Calculated properties

compound	space group	method	bare plasma frequency ω_pl [eV]	root mean square (RMS) electron velocity on the Fermi surface [×10⁵ m/s]	interconnect figure of merit ρλ [×10⁻¹⁶ Ω m²]	ħω_p,min [eV]	ħω_p (max) [eV]	ρ × λ (best axis) [×10⁻¹⁶ Ω m²]
La3MgCu2 intermetallic	P4/mmm	r²SCAN	3.93	4.23	14.9	3.18	4.25	12.5
Sc4W2Zn3C3 (scandium tungsten zinc carbide)	C2/c	r²SCAN	2.06	2.36	29.7	1.93	2.25	24.4
BaRhSn intermetallic	P21/c	r²SCAN	1.95	2.87	39.5	1.53	2.23	31.0
SrPd4In2 intermetallic	I4/mcm	r²SCAN	4.52	5.75	14.8	4.03	5.36	10.2